compound; symmetry; method; heat of formation [eV per atom]; experiment
Na2FeO3; #9; r²SCAN; -1.64; -
RbAlO2; Fd-3m; HSE06; -2.60; -
MnGeTe3; Cc; r²SCAN; -0.21; -
Rb9I7; #71; r²SCAN+rVV10; -1.45; -
MgIn2S4; #156; r²SCAN+rVV10; -0.96; -
EuPd; #63; r²SCAN; -0.71; -
LuCuSi; #194; r²SCAN; -0.67; -
Cu2Mg4TiO8; I4/mmm; r²SCAN+rVV10; -2.44; -
NaAl(SO4)2; #12; r²SCAN; -2.01; -
Ba2(CO3)(TeO3); #2; r²SCAN; -2.26; -
FeNbI6; P-31m; r²SCAN+U; -0.50; -
ZrNF; #59; rev-vdW-DF2; -2.62; -
Rb2PtTe2; #71; HSEsol; -0.95; -
Ba5PdInPb; #69; r²SCAN; -0.56; -
CaCu2O3; Cmmm; r²SCAN; -1.56; -
SiH3Cl; Cmc21; r²SCAN+rVV10; -0.39; -
Li10Be2O7; #2; PBE; -1.99; -
CeRuCuP2; #129; r²SCAN; -0.97; -
FeCr4VS8; #10; r²SCAN; -1.02; -
Li2CdI4; #121; HSEsol; -1.07; -
Rb2Ni3As4; #69; r²SCAN+rVV10; -0.26; -
Mn2RhPt; P4/mmm; PBE; -0.36; -
Ra3SeF4; #166; r²SCANh; -3.63; -
Cr2OSe2; I4/mmm; r²SCAN+rVV10; -1.27; -
TaO2Br2; #2; r²SCAN+rVV10; -2.00; -
MnSe; #215; r²SCAN; -0.90; MnSe (α, Fm-3m): formation enthalpy -174.2 kJ/mol (298.15 K, weighted average of high-temperature measurements, vapour pressure and emf)
MgScGaO4; R3m; r²SCAN; -2.95; -
Ca2TiO4; #62; r²SCANh; -3.40; -
(C2H3N)2(I2); #12; r²SCAN+D4; 0.01; -
LaSeCl; P-62m; PBE; -2.08; -
pectolite (NaCa2Si3O8(OH)); -; r²SCAN; -2.94; -
MnOF2; P6/mmm; r²SCAN+U; -2.04; -